Al on In's site with added H near the interface of amorphous Al2O3 on amorphous In3GaZn2O8, 0.1 Å into the amorphous Al2O3 from interface 1
functional: HSE
remark: one site in one model; one charge is only metastable; includes a wider rearrangement of the stack; this method missed its lab check
transition level above valence band of amorphous In3GaZn2O8 (+1/-1): 3.42 eV

interstitial H near the interface of amorphous HfO2 on amorphous In3GaZn2O8, 0.8 Å into the amorphous In3GaZn2O8 from interface 2, bonded to 1 O at charge +1, bonded to 1 In at charge -1
functional: TASK
remark: one site in one model; one charge is only metastable; the same calculation in HSE06 missed its lab check
transition level above valence band of amorphous In3GaZn2O8 (+1/-1): 2.86 eV